According to LAK on r2SCAN geometries, 3C-SiC (F-43m) with Bi on 3.7% of the C sites (1.8×10²¹ cm⁻³) (periodic array of neutral dopants, at the undoped r2SCAN lattice, no spin-orbit coupling) (remark: the same calculation in HSE06 missed its lab check) has a rigid-band electron optical effective mass of the undoped host at equal carrier density of 0.388 mₑ and a rigid-band unscreened plasma energy of the pristine host at equal electron density of 2.52 eV.